Computed values

SiTeS (P21/c) by r2SCAN+rVV10 → shear modulus G 7 GPa, modulus of elasticity 18 GPa